Compound & System & Theory & Remark & Interaction energy ΔE_int at 0.7 Å [eV] & Interaction energy ΔE_int at 0.8 Å [eV] & Interaction energy ΔE_int at 0.9 Å [eV] \\
\hline
isolated Fe⁰–Ir⁰ atom pair & zero of energy at infinitely separated atoms, lowest electronic state obtained & scalar-relativistic Hartree-Fock & not checked against measurements & 723.6 & 407.6 & 238.5 \\